InGa₂Al₃As₄P₂ (P1)
functional: DFT (PBEsol)
directionally averaged hole effective mass (harmonic mean): 0.189 m_e
excess enthalpy over a mechanical mixture of Cm InGa₂Al₃P₆ and Cm InGa₂Al₃As₆: 3.099 meV per atom

LuTaO4 (Pc), (010) surface, 5.0 Å film
functional: DFT-LDA
mean distance to the closest neighbouring atom: 1.935 Å
slab thickness d between the centres of the outermost atoms: 4.284 Å
smallest interatomic separation: 1.829 Å

gallium phosphide(110) surface, t_film = 5.8 Å
functional: r2SCAN meta-GGA
calculated E_gap: 0.7 eV
measured: bulk GaP (F-43m): band gap = 2.24 eV (300 K)

gallium(III) telluride(010) surface (Cc), t_film = 19.3 Å
functional: HSE06@PBE
calculated E_gap: 1.2 eV
measured: bulk Ga2Te3 (F-43m): band gap = 1.1 eV (298 K)

Al₅PAs₄ (R3m), neutral Pᵢ, calculated in a cell of 30 atoms
functional: DFT (PBEsol)
remark: doubtful
total magnetization of the cell: 0.228 μ_B
maximum local spin moment: 0.031 μ_B

Cu2CdTiS4 (I-42m)
functional: r2SCAN meta-GGA
directionally averaged hole effective mass (harmonic mean): 1.068 m_e

antifluorite lithium oxide(110) surface, t_film = 8.2 Å
functional: PW91
remark: doubtful: it includes the strain energy of another functional's geometry
specific surface energy: 0.9 J/m^2

Nb2Se3 (P21/m), (010) surface, 5.2 Å film
functional: DFT (PBE)
EA: 4.4 eV